Relaxed structures from a DFT study of these cases:
- Fe on Ga's site with added H near the interface of Si3N4 on the polar faces of GaN
- Fe on Ga's site near the interface of Si3N4 on the polar faces of GaN

They can include metastable forms and reference structures, such as a clean host or a free molecule. Learned potentials proposed many of the starting structures, and made any amorphous part.

A periodic cell (FeGa74H22N146Si50, charge -1, net moment 1 μB), relaxed in r2SCAN:
293
Lattice="11.4786 0 0 -0.4415 11.4701 0 -0.2932 -0.2245 23.9293" pbc="T T T"
H 7.192 10.313 0.008
N 10.158 1.233 0.432
N 0.033 6.624 0.534
N 9.181 4.402 0.681
N 1.685 0.433 0.814
N 6.988 1.965 0.785
N 3.836 2.713 0.84
N 0.761 3.564 0.832
N 6.127 4.976 0.765
N 3.057 5.77 0.847
N 2.167 8.853 0.811
N 10.534 9.633 0.757
N 4.298 11.091 0.78
N 8.292 7.349 0.906
N 5.254 8.074 0.879
N 7.402 10.405 0.99
Ga 8.73 2.498 1.256
Ga 10.126 7.835 1.323
Ga 9.221 10.97 1.292
Ga 0.402 1.675 1.353
Ga 5.689 3.168 1.416
Ga 10.947 4.869 1.419
Ga 4.746 6.259 1.417
Ga 1.786 7.026 1.355
Ga 0.84 10.182 1.363
Ga 6.523 0.278 1.454
Ga 3.365 0.899 1.456
Ga 2.582 4.086 1.469
Ga 7.842 5.557 1.458
Ga 6.989 8.613 1.539
Ga 3.913 9.337 1.489
N 0.354 1.74 3.32
N 8.79 2.506 3.263
N 10.964 4.823 3.331
N 1.695 7.086 3.33
N 10.099 7.831 3.271
N 0.816 10.122 3.328
N 9.208 10.944 3.259
N 6.523 0.201 3.397
N 3.469 0.947 3.399
N 5.65 3.257 3.37
N 2.567 4.002 3.407
N 7.869 5.542 3.37
N 4.811 6.316 3.381
N 6.992 8.612 3.436
N 3.908 9.365 3.402
Ga 10.521 9.641 3.925
Ga 1.675 0.447 3.983
Ga 10.089 1.235 3.979
Ga 7.01 1.994 3.972
Ga 3.896 2.731 4.036
Ga 0.8 3.504 4.004
Ga 9.208 4.267 3.988
Ga 6.098 5.029 4.025
Ga 3.02 5.808 3.99
Ga -0.051 6.598 3.996
Ga 8.342 7.334 3.995
Ga 2.117 8.86 4.01
Ga 7.449 10.424 3.992
Ga 5.226 8.085 4.059
Ga 4.337 11.156 4.064
N 1.684 0.463 5.94
N 10.094 1.23 5.931
N 7.008 1.986 5.937
N 9.214 4.276 5.934
N 3.02 5.806 5.949
N -0.054 6.571 5.927
N 8.318 7.337 5.919
N 2.131 8.871 5.945
N 10.509 9.634 5.851
N 7.437 10.411 5.929
N 3.9 2.741 5.982
N 0.808 3.506 5.955
N 6.111 5.031 5.962
N 5.221 8.098 5.989
N 4.335 11.16 6.005
Ga 6.56 0.201 6.61
Ga 3.433 0.963 6.638
Ga 0.375 1.722 6.63
Ga 8.77 2.489 6.597
Ga 5.673 3.243 6.599
Ga 2.574 4.025 6.605
Ga 10.983 4.795 6.595
Ga 7.883 5.559 6.568
Ga 4.783 6.303 6.604
Ga 1.706 7.094 6.594
Ga 10.092 7.86 6.559
Ga 7.006 8.627 6.574
Ga 3.882 9.37 6.625
Ga 0.794 10.149 6.599
Ga 9.21 10.909 6.584
N 8.769 2.51 8.548
N 5.676 3.247 8.549
N 11.005 4.794 8.547
N 7.873 5.569 8.503
N 1.721 7.098 8.539
N 10.08 7.825 8.456
N 7.005 8.63 8.519
N 1.02 10.204 8.533
N 9.133 10.962 8.504
N 6.537 0.199 8.571
N 3.458 0.999 8.593
N 0.392 1.73 8.607
N 2.581 4.029 8.564
N 4.789 6.293 8.552
N 3.921 9.351 8.565
Fe 10.678 9.764 8.75
Ga 9.212 4.314 9.12
Ga -0.074 6.643 9.124
Ga 8.367 7.373 9.109
Ga 5.257 8.087 9.142
Ga 10.088 1.19 9.198
Ga 7.005 1.981 9.183
Ga 3.909 2.769 9.216
Ga 0.832 3.518 9.237
Ga 6.136 5.027 9.154
Ga 3.009 5.813 9.198
Ga 2.148 8.865 9.246
Ga 7.464 10.401 9.192
Ga 4.314 11.148 9.171
Ga 1.712 0.447 9.305
H 10.686 10.037 10.677
N 8.373 7.41 11.04
N 9.208 4.362 11.053
N 6.157 5.011 11.109
N -0.053 6.674 11.06
N 5.267 8.06 11.086
N 4.287 11.11 11.121
N 10.067 1.253 11.151
N 7.002 1.976 11.161
N 3.914 2.789 11.183
N 0.834 3.546 11.243
N 3.011 5.823 11.152
N 2.16 8.862 11.22
N 7.452 10.413 11.181
N 1.75 0.456 11.321
Ga 10.97 4.898 11.64
Ga 6.49 0.166 11.712
Ga 8.785 2.586 11.691
Ga 7.89 5.652 11.707
Ga 4.807 6.267 11.705
Ga 10.111 7.937 11.749
Ga 7.02 8.605 11.712
N 10.585 9.833 11.726
Ga 3.527 1 11.847
Ga 5.691 3.247 11.776
Ga 1.681 7.077 11.823
Ga 3.955 9.293 11.756
Ga 0.353 1.73 11.863
Ga 2.605 4.074 11.923
Ga 9.091 11.07 11.992
Ga 1.013 10.149 12.138
H 0.192 1.559 13.404
N 6.104 -0.026 13.544
H 3.921 1.188 13.474
N 8.942 2.954 13.556
N 10.806 5.197 13.587
N 8.081 5.772 13.635
N 5.011 6.107 13.607
N 6.995 8.278 13.605
N 10.001 7.793 13.655
N 2.95 4.274 13.806
N 1.409 7.141 13.757
N 4.077 8.676 13.764
N 5.582 3.156 13.857
N 9.009 0.016 13.982
H -0.006 4.524 13.991
N 1.635 9.831 14.026
H 6.55 3.392 14.102
Si 9.156 4.574 14.076
H 4.28 9.615 14.139
Si 8.407 7.41 14.158
Si 5.507 7.608 14.201
Si -0.21 6.83 14.277
Si 4.56 4.65 14.352
Si 5.524 1.316 14.525
H 0.443 2.659 14.456
Si 2.41 8.328 14.505
H 9.31 10.984 14.52
Si 6.937 11.194 14.641
Si 8.802 1.735 14.732
N 0.553 3.39 15.167
N 7.21 1.388 15.276
Si 2.176 3.899 15.271
Si 0.907 10.596 15.291
N 1.512 0.805 15.521
N 9.208 4.333 15.748
N 10.676 10.634 15.695
N 4.635 0.433 15.908
N 10.079 1.837 15.926
N 3.369 2.727 15.85
N 5.699 7.641 15.918
N 8.471 7.853 15.87
N 6.583 10.172 15.938
N -0.38 6.781 16.03
N 4.71 4.824 16.089
Si 10.612 3.458 16.178
N 2.81 8.029 16.196
Si -0.116 0.803 16.288
Si 3.016 1.167 16.29
H 9.049 5.124 16.356
N 1.956 5.245 16.408
Si 7.041 8.585 16.446
Si 9.81 7.579 16.905
Si 4.385 7.918 16.917
N 1.293 10.029 16.931
Si 5.262 10.858 16.923
H 6.404 2.032 17.045
Si 4.541 3.331 16.979
Si 3.454 5.385 17.206
Si 0.504 5.744 17.163
Si -0.363 10.196 17.319
N 11.072 4.202 17.622
Si 2.517 9.156 17.62
N 4.254 9.566 17.551
N 5.694 2.344 17.716
H 6.814 6.036 17.84
N 2.59 1.345 17.937
N -0.151 0.316 18.014
N 10.306 8.909 17.953
N 9.4 6.429 18.097
N 4.075 6.684 18.112
N 6.857 0.113 18.178
N 3.502 3.992 18.2
N 7.09 8.761 18.16
H 2.04 0.607 18.348
H 8.745 2.131 18.645
N 0.61 6.738 18.6
Si 7.929 5.984 18.799
Si 2.672 2.726 18.939
Si 7.372 10.353 18.886
N 9.636 2.198 19.132
Si 10.061 3.878 19.057
Si 5.918 1.268 19.151
N 8.354 4.419 19.34
Si 10.359 0.68 19.43
Si 10.57 6.504 19.38
N 2.113 8.837 19.352
N 8.979 10.664 19.513
Si 6.504 8.119 19.725
Si 10.111 9.288 19.655
Si 4.282 6.267 19.833
N 4.977 -0.07 19.953
N 1.295 3.019 19.963
Si 1.609 7.257 19.954
N 3.807 2.297 20.129
N 10.928 4.968 20.082
N 5.431 4.893 20.171
N 2.57 5.849 20.28
N 7.5 6.854 20.251
N 9.904 7.762 20.326
N 4.898 7.915 20.282
N 6.638 9.749 20.322
N 6.399 2.467 20.369
Si 7.115 4.03 20.441
N 2.143 0.311 20.513
Si 1.124 4.643 20.616
N -0.027 9.882 20.608
Si 1.72 10.056 20.593
Si 3.776 0.736 20.799
Si 4.896 3.36 20.759
Si 4.782 9.733 20.808
N 10.989 0.93 21.139
Si 1.13 1.591 21.056
H -0.385 10.698 21.121
Si 8.696 7.365 21.474
H 0.169 8.225 21.529
N 0.709 7.36 21.569
N 3.14 9.871 21.683
Si 7.262 10.093 21.919
N 8.362 0.285 22.143
N 7.363 4.295 22.176
N 0.776 4.823 22.321
N 8.208 8.744 22.315
N 4.516 3.632 22.415
N 9.546 6.019 22.361
N 5.53 10.146 22.406
H 7.564 0.819 22.509
N 4.079 0.936 22.474
Si 9.802 1.258 22.504
N 1.677 2.298 22.535
N 10.122 3.032 22.514
H 5.497 6.112 22.564
Si -0.162 6.229 22.653
Si 8.969 4.39 22.839
Si 5.785 4.716 22.949
Si 0.381 3.348 23.044
Si 4.051 10.826 22.965
Si 3.428 2.401 23.051
H 1.941 8.623 23.719
H 10.168 9.394 23.665
H 7.935 7.269 23.825
H 4.99 7.897 23.789

A periodic cell (FeGa74H22N146Si50, net moment 4 μB), relaxed in r2SCAN:
293
Lattice="11.4786 0 0 -0.4415 11.4701 0 -0.2932 -0.2245 23.9293" pbc="T T T"
H 7.222 10.325 0.018
N 10.153 1.24 0.441
N 0.027 6.636 0.545
N 9.178 4.413 0.684
N 1.679 0.438 0.832
N 6.982 1.978 0.786
N 3.831 2.721 0.839
N 0.756 3.574 0.835
N 6.125 4.99 0.763
N 2.159 8.865 0.828
N 10.531 9.644 0.778
N 4.293 11.098 0.781
N 3.051 5.784 0.859
N 8.299 7.363 0.92
N 5.253 8.086 0.884
N 7.406 10.416 1.006
Ga 8.727 2.511 1.242
Ga 10.128 7.848 1.345
Ga 9.223 10.981 1.308
Ga 6.516 0.288 1.44
Ga 0.398 1.687 1.352
Ga 5.683 3.182 1.406
Ga 10.945 4.882 1.418
Ga 4.745 6.27 1.41
Ga 1.779 7.037 1.363
Ga 0.833 10.191 1.382
Ga 3.363 0.909 1.452
Ga 2.577 4.095 1.462
Ga 7.839 5.57 1.456
Ga 6.989 8.621 1.542
Ga 3.908 9.346 1.49
N 0.351 1.755 3.325
N 8.781 2.525 3.256
N 10.96 4.844 3.336
N 1.687 7.1 3.347
N 10.099 7.859 3.307
N 9.207 10.952 3.29
N 6.513 0.215 3.389
N 3.46 0.96 3.401
N 5.644 3.274 3.365
N 2.563 4.014 3.404
N 7.866 5.564 3.375
N 4.807 6.328 3.379
N 6.99 8.62 3.445
N 3.9 9.374 3.408
N 0.805 10.134 3.357
Ga 1.67 0.462 3.984
Ga 10.081 1.264 3.962
Ga 7.001 2.011 3.954
Ga 3.892 2.745 4.026
Ga 0.796 3.521 3.994
Ga 9.202 4.285 3.977
Ga 6.095 5.043 4.017
Ga 3.018 5.817 3.981
Ga -0.058 6.614 4.012
Ga 8.342 7.35 4.009
Ga 2.112 8.871 4.019
Ga 10.52 9.66 3.97
Ga 7.43 10.438 3.975
Ga 5.22 8.094 4.052
Ga 4.328 11.169 4.051
N 10.081 1.268 5.917
N 6.996 2.003 5.925
N 0.803 3.523 5.95
N 9.207 4.3 5.928
N 3.018 5.814 5.945
N 8.336 7.364 5.949
N 10.507 9.673 5.937
N 7.412 10.428 5.919
N 1.672 0.47 5.955
N 3.893 2.753 5.976
N 6.11 5.047 5.959
N -0.069 6.596 5.956
N 5.219 8.107 5.987
N 2.12 8.884 5.966
N 4.321 11.172 5.994
Ga 9.17 10.959 6.506
Ga 6.535 0.226 6.588
Ga 3.428 0.977 6.624
Ga 0.367 1.744 6.613
Ga 8.749 2.522 6.576
Ga 5.663 3.259 6.59
Ga 2.57 4.034 6.598
Ga 10.974 4.803 6.586
Ga 7.878 5.576 6.565
Ga 4.779 6.312 6.598
Ga 1.71 7.094 6.592
Ga 10.098 7.892 6.601
Ga 6.997 8.641 6.567
Ga 3.885 9.381 6.609
Ga 0.798 10.163 6.623
N 9.011 11.105 8.437
N 8.735 2.548 8.53
N 5.658 3.256 8.541
N 10.995 4.778 8.54
N 7.873 5.592 8.503
N 4.792 6.298 8.546
N 1.734 7.082 8.535
N 10.117 7.859 8.531
N 7.005 8.643 8.515
N 6.501 0.224 8.552
N 3.428 0.986 8.58
N 0.379 1.729 8.591
N 2.576 4.024 8.558
N 3.916 9.361 8.55
N 0.886 10.164 8.572
H 9.716 10.432 8.76
Ga 9.197 4.334 9.13
Ga -0.035 6.57 9.142
Ga 8.349 7.377 9.129
Ga 5.248 8.085 9.143
Ga 10.068 1.306 9.191
Ga 6.98 1.999 9.184
Ga 3.895 2.76 9.218
Ga 0.837 3.511 9.242
Ga 6.131 5.03 9.158
Ga 3.023 5.799 9.202
Ga 2.178 8.848 9.232
Ga 7.366 10.42 9.186
Ga 4.292 11.157 9.177
Ga 1.695 0.444 9.295
Fe 10.964 9.294 9.565
N 8.36 7.384 11.048
N 10.068 1.245 11.125
N 9.203 4.344 11.056
N 6.148 4.992 11.109
N 3.013 5.805 11.149
N -0.052 6.627 11.072
N 5.261 8.051 11.081
N 7.443 10.399 11.149
N 4.286 11.1 11.115
N 6.997 1.966 11.154
N 3.903 2.766 11.175
N 0.834 3.524 11.241
N 2.166 8.839 11.201
N 1.73 0.431 11.284
N 10.597 9.744 11.472
Ga 6.487 0.161 11.718
Ga 8.776 2.566 11.7
Ga 10.967 4.859 11.664
Ga 7.876 5.626 11.722
Ga 4.804 6.256 11.71
Ga 7.013 8.592 11.713
Ga 5.675 3.226 11.779
Ga 1.684 7.054 11.828
Ga 10.096 7.882 11.788
Ga 3.952 9.287 11.764
Ga 3.504 0.975 11.865
Ga 0.355 1.709 11.857
Ga 2.608 4.055 11.928
Ga 9.151 10.995 11.865
Ga 0.966 10.116 12.086
H 0.191 1.519 13.393
N 6.107 -0.021 13.546
H 3.804 1.133 13.452
N 8.95 2.942 13.553
N 10.802 5.186 13.597
N 8.081 5.763 13.641
N 5.016 6.098 13.606
N 6.993 8.273 13.603
N 10 7.79 13.671
N 2.952 4.27 13.805
N 1.408 7.125 13.753
N 4.072 8.673 13.756
N 9.025 -0.01 13.938
N 5.582 3.132 13.865
H -0.011 4.514 14.013
N 1.604 9.815 13.993
H 6.553 3.379 14.093
Si 9.153 4.562 14.088
H 4.275 9.61 14.14
Si 8.401 7.401 14.17
Si 5.504 7.603 14.203
Si -0.207 6.817 14.288
Si 4.56 4.643 14.359
H 0.452 2.645 14.464
Si 2.4 8.324 14.499
H 9.325 10.958 14.477
Si 5.587 1.315 14.567
Si 6.961 11.165 14.623
Si 8.833 1.704 14.714
N 0.555 3.386 15.163
N 7.25 1.365 15.276
Si 2.178 3.896 15.274
Si 0.905 10.589 15.275
N 1.522 0.797 15.512
N 10.678 10.629 15.688
N 9.206 4.316 15.755
N 4.655 0.443 15.906
N 10.095 1.824 15.914
N 3.372 2.727 15.851
N 5.699 7.637 15.915
N 8.469 7.843 15.874
N 6.592 10.164 15.933
N -0.38 6.774 16.034
N 4.713 4.823 16.09
Si 10.615 3.447 16.182
N 2.81 8.028 16.185
Si -0.104 0.792 16.286
Si 3.023 1.166 16.285
H 9.044 5.106 16.367
N 1.956 5.243 16.406
Si 7.041 8.579 16.453
Si 9.81 7.573 16.91
Si 4.382 7.916 16.913
N 1.295 10.021 16.915
Si 5.274 10.855 16.923
Si 4.542 3.331 16.984
H 6.422 2.046 17.063
Si 3.453 5.384 17.207
Si 0.505 5.737 17.168
Si -0.36 10.188 17.311
N 4.254 9.566 17.541
N 11.075 4.196 17.623
Si 2.518 9.156 17.617
N 5.699 2.349 17.721
H 6.814 6.037 17.843
N 2.594 1.343 17.932
N -0.145 0.307 18.011
N 10.307 8.905 17.951
N 9.401 6.424 18.1
N 4.071 6.686 18.111
N 6.857 0.111 18.178
N 3.501 3.991 18.201
N 7.087 8.759 18.163
H 2.047 0.603 18.345
N 0.61 6.734 18.602
H 8.743 2.128 18.651
Si 7.928 5.982 18.803
Si 2.672 2.723 18.939
Si 7.373 10.351 18.889
N 9.64 2.195 19.126
Si 10.061 3.875 19.06
Si 5.917 1.266 19.155
N 8.355 4.416 19.342
N 2.111 8.839 19.348
Si 10.361 0.676 19.425
Si 10.569 6.501 19.384
N 8.98 10.662 19.511
Si 6.503 8.117 19.729
Si 10.112 9.287 19.654
Si 4.28 6.267 19.834
N 4.977 -0.073 19.956
N 1.297 3.02 19.966
Si 1.609 7.258 19.954
N 3.811 2.294 20.125
N 10.927 4.966 20.085
N 5.431 4.893 20.172
N 2.57 5.85 20.282
N 7.5 6.853 20.255
N 9.902 7.762 20.327
N 4.895 7.915 20.283
N 6.639 9.747 20.325
N 6.4 2.464 20.374
Si 7.115 4.028 20.442
N 2.142 0.313 20.513
Si 1.126 4.645 20.618
N -0.027 9.882 20.607
Si 1.719 10.057 20.592
Si 3.775 0.735 20.799
Si 4.895 3.36 20.759
Si 4.781 9.73 20.811
N 10.987 0.931 21.14
Si 1.129 1.592 21.058
H -0.387 10.696 21.121
Si 8.695 7.367 21.477
H 0.168 8.229 21.529
N 0.708 7.364 21.571
N 3.137 9.872 21.684
Si 7.26 10.091 21.923
N 8.36 0.283 22.147
N 7.361 4.299 22.178
N 0.774 4.828 22.327
N 8.206 8.743 22.325
N 4.514 3.636 22.416
N 9.546 6.024 22.367
N 5.529 10.144 22.411
H 7.559 0.824 22.494
N 4.076 0.938 22.475
Si 9.799 1.259 22.5
N 1.672 2.299 22.54
N 10.117 3.034 22.519
H 5.494 6.122 22.561
Si -0.163 6.236 22.654
Si 8.966 4.396 22.838
Si 5.783 4.725 22.942
Si 3.425 2.406 23.047
Si 0.377 3.351 23.044
Si 4.048 10.827 22.962
H 1.924 8.638 23.735
H 10.168 9.402 23.686
H 7.955 7.291 23.838
H 4.991 7.916 23.793

A periodic cell (FeGa74H22N146Si50, net moment 4 μB), relaxed in r2SCAN:
293
Lattice="11.4786 0 0 -0.4415 11.4701 0 -0.2932 -0.2245 23.9293" pbc="T T T"
H 7.238 10.311 0.018
N 10.159 1.224 0.443
N 0.031 6.62 0.542
N 9.18 4.393 0.681
N 1.685 0.423 0.836
N 6.99 1.957 0.794
N 3.837 2.705 0.839
N 0.762 3.556 0.834
N 6.127 4.971 0.761
N 2.165 8.85 0.823
N 10.536 9.627 0.778
N 4.3 11.085 0.783
N 3.057 5.766 0.853
N 8.299 7.346 0.921
N 5.257 8.072 0.884
N 7.415 10.401 1.007
Ga 8.735 2.488 1.25
Ga 10.131 7.831 1.34
Ga 9.231 10.964 1.314
Ga 0.402 1.669 1.357
Ga 5.689 3.162 1.406
Ga 10.947 4.861 1.41
Ga 7.842 5.548 1.45
Ga 4.75 6.254 1.409
Ga 1.787 7.022 1.353
Ga 0.839 10.174 1.382
Ga 6.526 0.267 1.45
Ga 3.369 0.893 1.455
Ga 2.582 4.078 1.461
Ga 6.991 8.61 1.543
Ga 3.913 9.332 1.49
N 0.355 1.728 3.333
N 8.794 2.49 3.267
N 10.964 4.812 3.325
N 1.699 7.082 3.336
N 10.102 7.832 3.303
N 9.219 10.926 3.294
N 6.53 0.187 3.402
N 3.47 0.937 3.405
N 5.651 3.247 3.366
N 2.569 3.994 3.403
N 7.869 5.529 3.366
N 4.813 6.309 3.378
N 6.993 8.608 3.446
N 3.905 9.356 3.409
N 0.811 10.112 3.357
Ga 1.678 0.438 3.99
Ga 10.091 1.225 3.991
Ga 7.01 1.985 3.961
Ga 3.897 2.723 4.026
Ga 0.803 3.495 3.991
Ga 9.208 4.254 3.974
Ga 6.096 5.017 4.013
Ga 3.024 5.798 3.979
Ga -0.043 6.579 3.983
Ga 8.332 7.319 3.983
Ga 2.118 8.853 4.019
Ga 10.528 9.635 3.971
Ga 7.455 10.417 4.004
Ga 5.224 8.076 4.053
Ga 4.341 11.148 4.058
N 7.006 1.975 5.932
N 0.814 3.494 5.946
N 9.213 4.261 5.926
N 3.022 5.797 5.944
N -0.048 6.544 5.919
N 8.31 7.318 5.914
N 10.522 9.617 5.938
N 1.683 0.441 5.961
N 10.096 1.209 5.954
N 3.898 2.731 5.976
N 6.104 5.017 5.954
N 5.222 8.089 5.988
N 2.125 8.866 5.967
N 7.456 10.403 5.955
N 4.342 11.15 6.003
Ga 10.087 7.813 6.484
Ga 6.562 0.195 6.605
Ga 3.442 0.954 6.622
Ga 0.382 1.72 6.623
Ga 8.764 2.478 6.583
Ga 5.67 3.23 6.59
Ga 2.578 4.016 6.597
Ga 10.983 4.766 6.579
Ga 7.872 5.533 6.55
Ga 4.783 6.293 6.596
Ga 1.71 7.076 6.584
Ga 7.002 8.616 6.568
Ga 3.888 9.362 6.617
Ga 0.8 10.135 6.634
Ga 9.219 10.895 6.622
N 10.042 7.63 8.399
N 8.752 2.507 8.537
N 5.666 3.229 8.542
N 10.998 4.754 8.534
N 7.854 5.535 8.489
N 4.791 6.29 8.545
N 1.717 7.09 8.531
N 7.002 8.628 8.516
N 6.55 0.187 8.568
N 3.462 0.978 8.579
N 0.4 1.737 8.597
N 2.584 4.024 8.558
N 3.893 9.353 8.558
N 0.859 10.162 8.589
N 9.198 10.942 8.565
H 10.269 8.574 8.731
Ga 9.202 4.302 9.125
Ga -0.025 6.538 9.134
Ga 8.279 7.31 9.116
Ga 5.236 8.086 9.141
Ga 10.082 1.264 9.204
Ga 6.992 1.973 9.19
Ga 3.904 2.758 9.219
Ga 0.845 3.51 9.243
Ga 6.116 5.005 9.157
Ga 3.019 5.806 9.198
Ga 2.127 8.864 9.239
Ga 7.464 10.398 9.204
Ga 4.323 11.139 9.179
Ga 1.736 0.47 9.297
Fe 10.689 10.234 9.602
N -0.06 6.664 11.048
N 8.363 7.403 11.026
N 9.201 4.36 11.05
N 6.15 5.002 11.108
N 3.007 5.819 11.145
N 5.256 8.058 11.078
N 4.286 11.104 11.118
N 10.06 1.268 11.154
N 6.995 1.973 11.159
N 3.906 2.779 11.176
N 0.831 3.547 11.242
N 2.146 8.856 11.2
N 7.449 10.41 11.176
N 1.747 0.456 11.298
N 10.578 9.829 11.528
Ga 6.486 0.164 11.719
Ga 8.771 2.588 11.704
Ga 10.962 4.89 11.654
Ga 7.881 5.645 11.717
Ga 4.802 6.264 11.707
Ga 10.107 7.951 11.734
Ga 7.009 8.603 11.708
Ga 5.679 3.237 11.782
Ga 1.678 7.071 11.82
Ga 3.941 9.291 11.756
Ga 3.519 0.99 11.868
Ga 0.355 1.73 11.863
Ga 2.606 4.069 11.927
Ga 9.112 11.047 11.971
Ga 0.967 10.136 12.1
H 0.205 1.535 13.4
N 6.106 -0.013 13.549
H 3.852 1.159 13.464
N 8.938 2.958 13.56
N 10.799 5.201 13.587
N 8.081 5.779 13.633
N 5.013 6.105 13.603
N 9.999 7.808 13.634
N 6.99 8.281 13.595
N 1.404 7.137 13.744
N 2.952 4.277 13.802
N 4.069 8.679 13.751
N 5.581 3.146 13.862
N 9.019 0.008 13.967
H -0.011 4.532 14.001
N 1.607 9.826 13.999
H 6.551 3.387 14.097
Si 9.152 4.579 14.085
H 4.273 9.616 14.133
Si 8.406 7.42 14.153
Si 5.503 7.609 14.198
Si -0.214 6.837 14.27
Si 4.559 4.65 14.356
H 0.445 2.657 14.455
Si 2.399 8.331 14.496
H 9.318 10.979 14.516
Si 5.561 1.322 14.556
Si 6.948 11.185 14.636
Si 8.816 1.73 14.73
N 0.551 3.396 15.156
N 7.231 1.382 15.283
Si 2.176 3.901 15.27
Si 0.901 10.596 15.278
N 1.514 0.805 15.515
N 10.672 10.637 15.689
N 3.369 2.729 15.847
N 9.207 4.333 15.752
N 4.645 0.442 15.906
N 10.088 1.837 15.92
N 5.697 7.643 15.91
N 8.472 7.858 15.861
N 6.586 10.17 15.934
N -0.383 6.786 16.021
N 4.711 4.825 16.089
Si 10.614 3.459 16.178
N 2.808 8.032 16.182
Si -0.111 0.801 16.289
Si 3.017 1.169 16.286
H 9.047 5.119 16.368
N 1.955 5.249 16.401
Si 7.041 8.584 16.446
Si 9.807 7.58 16.903
Si 4.381 7.918 16.91
N 1.29 10.025 16.916
Si 5.266 10.857 16.924
Si 4.539 3.332 16.981
H 6.414 2.043 17.058
Si 3.45 5.385 17.206
Si 0.503 5.747 17.158
Si -0.365 10.193 17.312
N 4.25 9.567 17.541
N 11.075 4.203 17.619
Si 2.514 9.157 17.614
N 5.693 2.347 17.72
H 6.812 6.037 17.838
N 2.59 1.345 17.932
N 10.303 8.908 17.949
N -0.149 0.312 18.011
N 9.399 6.428 18.092
N 4.07 6.687 18.107
N 6.855 0.111 18.177
N 3.498 3.992 18.199
N 7.088 8.758 18.158
H 2.044 0.604 18.345
N 0.607 6.739 18.595
H 8.74 2.131 18.66
Si 7.927 5.982 18.796
Si 2.671 2.723 18.939
Si 7.372 10.351 18.886
N 9.64 2.197 19.128
Si 10.062 3.877 19.056
Si 5.914 1.264 19.153
N 8.355 4.416 19.337
N 2.111 8.837 19.346
Si 10.359 0.676 19.427
Si 10.568 6.502 19.377
N 8.979 10.662 19.511
Si 6.503 8.115 19.724
Si 10.11 9.286 19.653
Si 4.279 6.265 19.83
Si 1.607 7.256 19.95
N 4.977 -0.076 19.955
N 1.296 3.017 19.966
N 3.811 2.29 20.124
N 10.928 4.968 20.08
N 5.429 4.89 20.17
N 2.567 5.848 20.277
N 7.499 6.85 20.25
N 9.9 7.76 20.324
N 4.896 7.912 20.279
N 6.639 9.744 20.322
N 6.4 2.463 20.37
Si 7.115 4.027 20.437
N 2.143 0.307 20.51
Si 1.125 4.642 20.615
N -0.027 9.878 20.606
Si 1.719 10.052 20.591
Si 3.776 0.73 20.798
Si 4.896 3.356 20.757
Si 4.781 9.726 20.808
N 10.989 0.925 21.139
Si 1.13 1.586 21.055
H -0.386 10.693 21.12
Si 8.694 7.361 21.474
H 0.166 8.222 21.529
N 0.706 7.357 21.568
N 3.138 9.865 21.683
Si 7.26 10.084 21.921
N 8.362 0.276 22.148
N 7.362 4.291 22.174
N 0.774 4.818 22.324
N 8.206 8.736 22.324
N 4.515 3.627 22.415
N 9.545 6.015 22.364
N 5.53 10.137 22.409
H 7.562 0.816 22.499
N 4.079 0.929 22.474
Si 9.803 1.249 22.502
N 1.676 2.29 22.537
N 10.121 3.023 22.519
H 5.495 6.111 22.564
Si -0.164 6.226 22.651
Si 8.968 4.384 22.835
Si 5.784 4.713 22.942
Si 3.427 2.395 23.047
Si 0.381 3.34 23.042
Si 4.051 10.818 22.963
H 1.932 8.629 23.731
H 10.171 9.389 23.686
H 7.953 7.274 23.839
H 4.996 7.901 23.794
